DFT results

Crystal, Space group, Theory, Electronic density of states at the Fermi level N(EF) [per eV per atom]
Ce3 Pa1 Rb4 S8, #166, r2SCAN+rVV10, 0.50
PtAg5, Cm, r2SCAN, 0.31
O16 P5 V2, #13, r2SCAN+U, 0.16
Hf2Rh3Pd3, Pmmm, r2SCAN, 0.75
Pt6 Rh1 Sc1, #123, r2SCAN, 0.97
BaPt2SnSb, P21/m, r2SCAN, 0.42
As1 Mn2 Te2, #166, r2SCAN+rVV10, 0.39
Ca8 In2 Pd1, #12, r2SCAN, 0.76
Zr5PtZn4, P4/mmm, r2SCAN, 0.59
Cs5Cd2Tl11, Amm2, r2SCAN, 0.25
La3RhGa3Si2, P-62m, r2SCAN, 0.34
Ge2 Ir2 Pr1, #129, r2SCAN, 0.51
Au1 La3 Pd3, #12, r2SCAN, 0.70
Au3 Th2 Zn1, #44, r2SCAN, 0.57
Al2 Au7 Mg1, #139, r2SCAN, 0.28
Rh7 Si4 Zr3, #12, r2SCAN, 0.47
Au1 Pd2 Y1, #123, r2SCAN, 0.18
YPdSi, Pmmn, r2SCAN, 0.29
ordered Ta1.5Nb1.5Ir, #155, r2SCAN, 0.40
Mo1 Rh6 Ti1, #123, r2SCAN, 0.50
YNiAl4Ge2, R-3m, r2SCAN, 0.15
Ga4 La1 Pd2 Rh1, #166, r2SCAN, 0.33
C1 Co2 Pa1 Si1, #63, r2SCAN, 0.61
Si6 Ta2 V1, #21, r2SCAN, 0.39